Computed values

Calculations on the (100) surface of YIrZn (Cmcm) (4.1 Å film) with DFT (r2SCAN) yield a surface energy of 1.44 J/m². Calculations on ZnBe3O4(100) (I-42m) (10.0 Å thin film) with MACE-MPA-0 (machine-learned potential) yield a surface energy of 2.67 J/m².